Calculated properties

Compound & expt. & Theory & Remark & Result \\
\hline
InAs$_{0.375}$P$_{0.625}$/CdSe heterostructure, strained to GaSb (110) & - & HSE06 with spin–orbit coupling & this method failed a lab check: barrier for electrons & conduction band offset E$_c$(CdSe) − E$_c$(InAs$_{0.375}$P$_{0.625}$) 0.173 eV \\
Al$_{0.5625}$Ga$_{0.4375}$As$_{0.8125}$Sb$_{0.1875}$/Al$_{0.1875}$Ga$_{0.8125}$As heterostructure, strained to GaAs (001) & - & HSE06 with spin–orbit coupling & - & conduction band offset E$_c$(Al$_{0.1875}$Ga$_{0.8125}$As) − E$_c$(Al$_{0.5625}$Ga$_{0.4375}$As$_{0.8125}$Sb$_{0.1875}$) -0.129 eV; valence band offset E$_v$(Al$_{0.5625}$Ga$_{0.4375}$As$_{0.8125}$Sb$_{0.1875}$) − E$_v$(Al$_{0.1875}$Ga$_{0.8125}$As) 0.102 eV; computed energy gap of Al$_{0.5625}$Ga$_{0.4375}$As$_{0.8125}$Sb$_{0.1875}$ 1.56 eV; computed energy gap of Al$_{0.1875}$Ga$_{0.8125}$As 1.53 eV \\
Cd$_{0.0625}$Mg$_{0.9375}$Se/In$_{0.5625}$Al$_{0.4375}$As$_{0.9375}$P$_{0.0625}$ heterostructure, strained to Cd$_{0.0625}$Mg$_{0.9375}$Se (110) & - & HSE06 with spin–orbit coupling & this method failed a lab check: barrier for electrons & conduction band offset E$_c$(In$_{0.5625}$Al$_{0.4375}$As$_{0.9375}$P$_{0.0625}$) − E$_c$(Cd$_{0.0625}$Mg$_{0.9375}$Se) -0.546 eV \\
In$_{0.3125}$Al$_{0.6875}$Sb/In$_{0.4375}$Al$_{0.3125}$Ga$_{0.25}$As$_{0.0625}$Sb$_{0.9375}$ heterostructure, strained to In$_{0.3125}$Al$_{0.6875}$Sb (001) & - & HSE06 with spin–orbit coupling & - & conduction band offset E$_c$(In$_{0.4375}$Al$_{0.3125}$Ga$_{0.25}$As$_{0.0625}$Sb$_{0.9375}$) − E$_c$(In$_{0.3125}$Al$_{0.6875}$Sb) -0.524 eV; valence band offset E$_v$(In$_{0.3125}$Al$_{0.6875}$Sb) − E$_v$(In$_{0.4375}$Al$_{0.3125}$Ga$_{0.25}$As$_{0.0625}$Sb$_{0.9375}$) -0.135 eV; computed energy gap of In$_{0.3125}$Al$_{0.6875}$Sb 1.34 eV; computed energy gap of In$_{0.4375}$Al$_{0.3125}$Ga$_{0.25}$As$_{0.0625}$Sb$_{0.9375}$ 0.684 eV \\
GaAs0.0625Sb0.9375/AlAs0.4375Sb0.5625 on GaSb(110) & - & HSE06 with spin–orbit coupling & - & conduction band offset E$_c$(AlAs$_{0.4375}$Sb$_{0.5625}$) − E$_c$(GaAs$_{0.0625}$Sb$_{0.9375}$) 0.359 eV; valence band offset E$_v$(GaAs$_{0.0625}$Sb$_{0.9375}$) − E$_v$(AlAs$_{0.4375}$Sb$_{0.5625}$) 0.573 eV; computed energy gap of GaAs$_{0.0625}$Sb$_{0.9375}$ 0.481 eV; computed energy gap of AlAs$_{0.4375}$Sb$_{0.5625}$ 1.41 eV \\
Al$_{0.5625}$Ga$_{0.4375}$As$_{0.9375}$P$_{0.0625}$/In$_{0.625}$Al$_{0.3125}$Ga$_{0.0625}$P heterostructure, strained to In$_{0.4375}$Al$_{0.5625}$P (001) & - & HSE06 with spin–orbit coupling & - & conduction band offset E$_c$(In$_{0.625}$Al$_{0.3125}$Ga$_{0.0625}$P) − E$_c$(Al$_{0.5625}$Ga$_{0.4375}$As$_{0.9375}$P$_{0.0625}$) -0.0429 eV; valence band offset E$_v$(Al$_{0.5625}$Ga$_{0.4375}$As$_{0.9375}$P$_{0.0625}$) − E$_v$(In$_{0.625}$Al$_{0.3125}$Ga$_{0.0625}$P) 0.257 eV; computed energy gap of Al$_{0.5625}$Ga$_{0.4375}$As$_{0.9375}$P$_{0.0625}$ 1.96 eV; computed energy gap of In$_{0.625}$Al$_{0.3125}$Ga$_{0.0625}$P 2.18 eV \\
Cd$_{0.875}$Mg$_{0.125}$Se/ZnTe heterostructure, strained to ZnTe (110) & - & HSE06 with spin–orbit coupling & - & conduction band offset E$_c$(ZnTe) − E$_c$(Cd$_{0.875}$Mg$_{0.125}$Se) 1.24 eV; valence band offset E$_v$(Cd$_{0.875}$Mg$_{0.125}$Se) − E$_v$(ZnTe) -0.866 eV; computed energy gap of Cd$_{0.875}$Mg$_{0.125}$Se 1.62 eV; computed energy gap of ZnTe 1.99 eV \\
La$_{0.5}$Bi$_{0.5}$Sc$_{0.75}$In$_{0.25}$O$_3$/BaSn$_{0.25}$Ti$_{0.75}$O$_3$ heterostructure, strained to NdScO$_3$ (001) & - & a dielectric-dependent hybrid with spin–orbit coupling & this method failed a lab check: barrier for electrons & conduction band offset E$_c$(BaSn$_{0.25}$Ti$_{0.75}$O$_3$) − E$_c$(La$_{0.5}$Bi$_{0.5}$Sc$_{0.75}$In$_{0.25}$O$_3$) -1.32 eV \\
InSb/In0.8125Ga0.1875Sb on InAs0.0625Sb0.9375(110) & - & HSE06 with spin–orbit coupling & a layer has next to no gap & conduction band offset E$_c$(In$_{0.8125}$Ga$_{0.1875}$Sb) − E$_c$(InSb) -0.110 eV; valence band offset E$_v$(InSb) − E$_v$(In$_{0.8125}$Ga$_{0.1875}$Sb) -0.00213 eV; computed energy gap of InSb 0.0969 eV; computed energy gap of In$_{0.8125}$Ga$_{0.1875}$Sb -0.0150 eV \\
K$_{0.5}$Ag$_{0.5}$NbO$_3$/BaTiO$_3$ heterostructure, strained to AgNbO$_3$ (001) & - & a dielectric-dependent hybrid with spin–orbit coupling & this method failed a lab check: barrier for electrons & conduction band offset E$_c$(BaTiO$_3$) − E$_c$(K$_{0.5}$Ag$_{0.5}$NbO$_3$) 0.460 eV \\
In$_{0.1875}$Ga$_{0.8125}$As$_{0.8125}$Sb$_{0.1875}$/GaAs heterostructure, strained to In$_{0.1875}$Ga$_{0.8125}$As$_{0.8125}$Sb$_{0.1875}$ (001) & - & HSE06 with spin–orbit coupling & - & conduction band offset E$_c$(GaAs) − E$_c$(In$_{0.1875}$Ga$_{0.8125}$As$_{0.8125}$Sb$_{0.1875}$) 0.103 eV; valence band offset E$_v$(In$_{0.1875}$Ga$_{0.8125}$As$_{0.8125}$Sb$_{0.1875}$) − E$_v$(GaAs) 0.0604 eV; computed energy gap of In$_{0.1875}$Ga$_{0.8125}$As$_{0.8125}$Sb$_{0.1875}$ 0.706 eV; computed energy gap of GaAs 0.870 eV \\
CaHfO$_3$/SrSnO$_3$ heterostructure, strained to GdScO$_3$ (001) & - & a dielectric-dependent hybrid with spin–orbit coupling & this method failed a lab check: barrier for electrons & conduction band offset E$_c$(SrSnO$_3$) − E$_c$(CaHfO$_3$) -2.59 eV \\
In$_{0.0625}$Al$_{0.9375}$N/Al$_{0.0625}$Ga$_{0.9375}$N heterostructure, strained to GaN (0001) & - & HSE06 with spin–orbit coupling & - & conduction band offset E$_c$(Al$_{0.0625}$Ga$_{0.9375}$N) − E$_c$(In$_{0.0625}$Al$_{0.9375}$N) -0.899 eV; computed energy gap of In$_{0.0625}$Al$_{0.9375}$N 4.72 eV; computed energy gap of Al$_{0.0625}$Ga$_{0.9375}$N 3.35 eV \\
In0.125Ga0.875As/In0.125Al0.4375Ga0.4375P on GaAs(001) & - & HSE06 with spin–orbit coupling & - & conduction band offset E$_c$(In$_{0.125}$Al$_{0.4375}$Ga$_{0.4375}$P) − E$_c$(In$_{0.125}$Ga$_{0.875}$As) 0.156 eV; valence band offset E$_v$(In$_{0.125}$Ga$_{0.875}$As) − E$_v$(In$_{0.125}$Al$_{0.4375}$Ga$_{0.4375}$P) 0.644 eV; computed energy gap of In$_{0.125}$Ga$_{0.875}$As 1.09 eV; computed energy gap of In$_{0.125}$Al$_{0.4375}$Ga$_{0.4375}$P 1.89 eV \\
K0.5Na0.5Nb0.5Sb0.5O3/CaSnO3 on BiAl0.25Sc0.75O3(001) & - & a dielectric-dependent hybrid with spin–orbit coupling & this method failed a lab check: barrier for electrons & conduction band offset E$_c$(CaSnO$_3$) − E$_c$(K$_{0.5}$Na$_{0.5}$Nb$_{0.5}$Sb$_{0.5}$O$_3$) -0.156 eV \\
In$_{0.125}$Al$_{0.375}$Ga$_{0.5}$As$_{0.5625}$P$_{0.4375}$/In$_{0.25}$Al$_{0.75}$P heterostructure, strained to In$_{0.25}$Al$_{0.75}$P (001) & - & HSE06 with spin–orbit coupling & - & conduction band offset E$_c$(In$_{0.25}$Al$_{0.75}$P) − E$_c$(In$_{0.125}$Al$_{0.375}$Ga$_{0.5}$As$_{0.5625}$P$_{0.4375}$) -0.272 eV; valence band offset E$_v$(In$_{0.125}$Al$_{0.375}$Ga$_{0.5}$As$_{0.5625}$P$_{0.4375}$) − E$_v$(In$_{0.25}$Al$_{0.75}$P) 0.570 eV; computed energy gap of In$_{0.125}$Al$_{0.375}$Ga$_{0.5}$As$_{0.5625}$P$_{0.4375}$ 1.90 eV; computed energy gap of In$_{0.25}$Al$_{0.75}$P 2.20 eV \\
AlAs/AlAs0.75P0.25 on GaAs0.875P0.125(001) & - & HSE06 with spin–orbit coupling & - & conduction band offset E$_c$(AlAs$_{0.75}$P$_{0.25}$) − E$_c$(AlAs) -0.0706 eV; valence band offset E$_v$(AlAs) − E$_v$(AlAs$_{0.75}$P$_{0.25}$) 0.125 eV; computed energy gap of AlAs 1.93 eV; computed energy gap of AlAs$_{0.75}$P$_{0.25}$ 1.98 eV \\
In$_{0.4375}$Ga$_{0.5625}$As/In$_{0.6875}$Al$_{0.125}$Ga$_{0.1875}$As heterostructure, strained to InP (001) & - & HSE06 with spin–orbit coupling & - & conduction band offset E$_c$(In$_{0.6875}$Al$_{0.125}$Ga$_{0.1875}$As) − E$_c$(In$_{0.4375}$Ga$_{0.5625}$As) 0.0415 eV; valence band offset E$_v$(In$_{0.4375}$Ga$_{0.5625}$As) − E$_v$(In$_{0.6875}$Al$_{0.125}$Ga$_{0.1875}$As) 0.0390 eV; computed energy gap of In$_{0.4375}$Ga$_{0.5625}$As 0.627 eV; computed energy gap of In$_{0.6875}$Al$_{0.125}$Ga$_{0.1875}$As 0.708 eV \\
In$_{0.375}$Ga$_{0.625}$As/GaAs$_{0.625}$Sb$_{0.375}$ heterostructure, strained to InP (001) & - & HSE06 with spin–orbit coupling & - & conduction band offset E$_c$(GaAs$_{0.625}$Sb$_{0.375}$) − E$_c$(In$_{0.375}$Ga$_{0.625}$As) 0.337 eV; valence band offset E$_v$(In$_{0.375}$Ga$_{0.625}$As) − E$_v$(GaAs$_{0.625}$Sb$_{0.375}$) -0.302 eV; computed energy gap of In$_{0.375}$Ga$_{0.625}$As 0.602 eV; computed energy gap of GaAs$_{0.625}$Sb$_{0.375}$ 0.637 eV \\
K$_{0.5}$Ag$_{0.5}$NbO$_3$/SrSn$_{0.25}$Ti$_{0.75}$O$_3$ heterostructure, strained to KTa$_{0.5}$Sb$_{0.5}$O$_3$ (001) & - & a dielectric-dependent hybrid with spin–orbit coupling & this method failed a lab check: barrier for electrons & conduction band offset E$_c$(SrSn$_{0.25}$Ti$_{0.75}$O$_3$) − E$_c$(K$_{0.5}$Ag$_{0.5}$NbO$_3$) 0.644 eV \\
Zn$_{0.0625}$Cd$_{0.9375}$Se/Cd$_{0.625}$Mg$_{0.375}$Se heterostructure, strained to Zn$_{0.125}$Cd$_{0.875}$Se (001) & - & HSE06 with spin–orbit coupling & - & conduction band offset E$_c$(Cd$_{0.625}$Mg$_{0.375}$Se) − E$_c$(Zn$_{0.0625}$Cd$_{0.9375}$Se) 0.402 eV; valence band offset E$_v$(Zn$_{0.0625}$Cd$_{0.9375}$Se) − E$_v$(Cd$_{0.625}$Mg$_{0.375}$Se) 0.271 eV; computed energy gap of Zn$_{0.0625}$Cd$_{0.9375}$Se 1.41 eV; computed energy gap of Cd$_{0.625}$Mg$_{0.375}$Se 2.08 eV \\
β-Al$_{0.5}$In$_{0.25}$Ga$_{1.25}$O$_3$/β-In$_{0.25}$Ga$_{1.75}$O$_3$ heterostructure, strained to β-Al$_{0.5}$In$_{0.25}$Ga$_{1.25}$O$_3$ (010) & - & a dielectric-dependent hybrid with spin–orbit coupling & - & conduction band offset E$_c$(β-In$_{0.25}$Ga$_{1.75}$O$_3$) − E$_c$(β-Al$_{0.5}$In$_{0.25}$Ga$_{1.25}$O$_3$) -0.440 eV; computed energy gap of β-Al$_{0.5}$In$_{0.25}$Ga$_{1.25}$O$_3$ 5.13 eV; computed energy gap of β-In$_{0.25}$Ga$_{1.75}$O$_3$ 4.82 eV \\
In$_{0.1875}$Al$_{0.625}$Ga$_{0.1875}$N/GaN heterostructure, strained to Al$_{0.3125}$Ga$_{0.6875}$N (0001) & - & HSE06 with spin–orbit coupling & - & conduction band offset E$_c$(GaN) − E$_c$(In$_{0.1875}$Al$_{0.625}$Ga$_{0.1875}$N) -0.153 eV; computed energy gap of In$_{0.1875}$Al$_{0.625}$Ga$_{0.1875}$N 3.68 eV; computed energy gap of GaN 3.27 eV \\
GaAs$_{0.8125}$Sb$_{0.1875}$/GaAs heterostructure, strained to GaAs (001) & - & HSE06 with spin–orbit coupling & - & conduction band offset E$_c$(GaAs) − E$_c$(GaAs$_{0.8125}$Sb$_{0.1875}$) 0.00998 eV; valence band offset E$_v$(GaAs$_{0.8125}$Sb$_{0.1875}$) − E$_v$(GaAs) 0.305 eV; computed energy gap of GaAs$_{0.8125}$Sb$_{0.1875}$ 0.989 eV; computed energy gap of GaAs 1.30 eV \\
Zn$_{0.375}$Cd$_{0.625}$Se/Cd$_{0.5625}$Mg$_{0.4375}$S heterostructure, strained to Zn$_{0.625}$Cd$_{0.375}$Se (001) & - & HSE06 with spin–orbit coupling & - & conduction band offset E$_c$(Cd$_{0.5625}$Mg$_{0.4375}$S) − E$_c$(Zn$_{0.375}$Cd$_{0.625}$Se) 0.384 eV; valence band offset E$_v$(Zn$_{0.375}$Cd$_{0.625}$Se) − E$_v$(Cd$_{0.5625}$Mg$_{0.4375}$S) 0.960 eV; computed energy gap of Zn$_{0.375}$Cd$_{0.625}$Se 1.60 eV; computed energy gap of Cd$_{0.5625}$Mg$_{0.4375}$S 2.95 eV \\
Cd$_{0.125}$Mg$_{0.875}$S$_{0.625}$Se$_{0.375}$/InP heterostructure, strained to InP (110) & - & HSE06 with spin–orbit coupling & this method failed a lab check: barrier for electrons & conduction band offset E$_c$(InP) − E$_c$(Cd$_{0.125}$Mg$_{0.875}$S$_{0.625}$Se$_{0.375}$) -0.584 eV \\
Cd$_{0.5}$Mg$_{0.5}$Se/Zn$_{0.5}$Mg$_{0.5}$Se heterostructure, strained to InP (001) & - & HSE06 with spin–orbit coupling & - & conduction band offset E$_c$(Zn$_{0.5}$Mg$_{0.5}$Se) − E$_c$(Cd$_{0.5}$Mg$_{0.5}$Se) 0.451 eV; valence band offset E$_v$(Cd$_{0.5}$Mg$_{0.5}$Se) − E$_v$(Zn$_{0.5}$Mg$_{0.5}$Se) -0.0155 eV; computed energy gap of Cd$_{0.5}$Mg$_{0.5}$Se 2.33 eV; computed energy gap of Zn$_{0.5}$Mg$_{0.5}$Se 2.76 eV \\
In$_{0.0625}$Al$_{0.9375}$P/Al$_{0.8125}$Ga$_{0.1875}$P heterostructure, strained to In$_{0.0625}$Al$_{0.9375}$P (001) & - & HSE06 with spin–orbit coupling & - & conduction band offset E$_c$(Al$_{0.8125}$Ga$_{0.1875}$P) − E$_c$(In$_{0.0625}$Al$_{0.9375}$P) 0.0398 eV; valence band offset E$_v$(In$_{0.0625}$Al$_{0.9375}$P) − E$_v$(Al$_{0.8125}$Ga$_{0.1875}$P) -0.0806 eV; computed energy gap of In$_{0.0625}$Al$_{0.9375}$P 2.23 eV; computed energy gap of Al$_{0.8125}$Ga$_{0.1875}$P 2.19 eV \\
LaScO$_3$/BaHf$_{0.75}$Sn$_{0.25}$O$_3$ heterostructure, strained to LaScO$_3$ (001) & - & a dielectric-dependent hybrid with spin–orbit coupling & this method failed a lab check: barrier for electrons & conduction band offset E$_c$(BaHf$_{0.75}$Sn$_{0.25}$O$_3$) − E$_c$(LaScO$_3$) -0.351 eV \\
AlSb/GaSb heterostructure, strained to In$_{0.33}$Al$_{0.67}$Sb (110) & the interface of GaSb with AlSb: conduction band offset 0.51 eV (in size, (100) face, AlSb on GaSb(100), photoemission), valence band offset 0.39 eV (in size, (100) face, AlSb on GaSb(100), photoemission) & HSE06 with spin–orbit coupling & - & conduction band offset E$_c$(GaSb) − E$_c$(AlSb) -0.825 eV; valence band offset E$_v$(AlSb) − E$_v$(GaSb) -0.490 eV; computed energy gap of AlSb 1.40 eV; computed energy gap of GaSb 0.0861 eV \\
In$_{0.625}$Ga$_{0.375}$As$_{0.25}$P$_{0.75}$/In$_{0.625}$Al$_{0.375}$As heterostructure, strained to In$_{0.625}$Al$_{0.375}$As (001) & - & HSE06 with spin–orbit coupling & - & conduction band offset E$_c$(In$_{0.625}$Al$_{0.375}$As) − E$_c$(In$_{0.625}$Ga$_{0.375}$As$_{0.25}$P$_{0.75}$) 0.0755 eV; valence band offset E$_v$(In$_{0.625}$Ga$_{0.375}$As$_{0.25}$P$_{0.75}$) − E$_v$(In$_{0.625}$Al$_{0.375}$As) 0.0125 eV; computed energy gap of In$_{0.625}$Ga$_{0.375}$As$_{0.25}$P$_{0.75}$ 1.05 eV; computed energy gap of In$_{0.625}$Al$_{0.375}$As 1.13 eV \\
Si0.5Ge0.5/Si0.75Ge0.25 on Si0.75Ge0.25(001) & - & HSE06 with spin–orbit coupling & - & conduction band offset E$_c$(Si$_{0.75}$Ge$_{0.25}$) − E$_c$(Si$_{0.5}$Ge$_{0.5}$) -0.136 eV; valence band offset E$_v$(Si$_{0.5}$Ge$_{0.5}$) − E$_v$(Si$_{0.75}$Ge$_{0.25}$) 0.254 eV; computed energy gap of Si$_{0.5}$Ge$_{0.5}$ 0.902 eV; computed energy gap of Si$_{0.75}$Ge$_{0.25}$ 1.02 eV \\